First-principles data

r2SCAN meta-GGA run on LaYAl2O6 (space group P4/mmm) finished: average volume per atom = 10 Å3/atom
SevenNet-l3i5 (machine-learned potential) run on Co1 Ni4 Pt1 Si6 (space group Pmm2, #25) finished: average volume per atom = 12 Å3/atom
HSE06 hybrid DFT run on Al3 O7 V1 (space group R3m, #160) finished: average volume per atom = 11 Å3/atom
DFT (PBEsol) run on Co1 Cu1 V6 (space group Pm-3, #200) finished: average volume per atom = 12 Å3/atom
PET-OMat-S (machine-learned potential) run on PbSnZnSe3 (space group P3m1) finished: average volume per atom = 33 Å3/atom
DFT (PBEsol) run on Nb8Au (space group I4/mmm), -2% biaxial strain in the (001) plane finished: average volume per atom = 17 Å3/atom
rev-vdW-DF2 run on Pt1 Se4 W1 (space group C2/m, #12) finished: average volume per atom = 21 Å3/atom
r2SCAN meta-GGA run on Mn2 Pd5 Si1 (space group Pbam, #55) (remark: not the ground state) finished: average volume per atom = 15 Å3/atom
DFT (PBEsol) run on Pd1 Sc1 Sn1 (space group P-62m, #189), uniaxial strain ∥ [0001]: -2% finished: average volume per atom = 19 Å3/atom
DFT (PBEsol) run on Au1 Ta1 (space group P4/mmm, #123) finished: average volume per atom = 17 Å3/atom
r2SCAN meta-GGA run on O4 Ru1 Tl4 (space group C2/m, #12) finished: average volume per atom = 21 Å3/atom
MACE-MPA-0 (machine-learned potential) run on Nb5 Se4 (space group I4/m, #87), +3% biaxial strain parallel to (110) finished: average volume per atom = 20 Å3/atom
r2SCAN meta-GGA run on RuRh4Ni5 (space group P3m1), +2.25% biaxial strain in the (0001) plane finished: average volume per atom = 13 Å3/atom
r2SCAN meta-GGA run on Al1 Ga1 Y1 Zn2 (space group Pma2, #28) finished: average volume per atom = 18 Å3/atom
N12 run on Bi1 N1 Ni1 O1 (space group P4/nmm, #129), 12 GPa finished: average volume per atom = 12 Å3/atom
SevenNet-l3i5 (machine-learned potential) run on O8 Ta1 Ti2 Zr1 (space group P422, #89) finished: average volume per atom = 11 Å3/atom